{"compound": "KLaF4", "space_group": "I4_1/amd, no. 141", "system": "element: F, temperature: 800, vacancies: 0", "method": "PET-MAD, by classical dynamics", "remark": "an upper limit", "log10 of F's tracer diffusion coefficient (or its upper limit) at 800 K in the perfect crystal, in dynamics under a universal potential [cm²/s]": -7.23, "log10 of F's ionic conductivity (or its upper limit) at 800 K in the perfect crystal, in dynamics under a universal potential [S/cm]": -2.06}